With hybrid DFT (HSE06), we obtain for Ag₂MgGeO₄ (Pc) a calculated direct gap Eg^dir of 2.30 eV.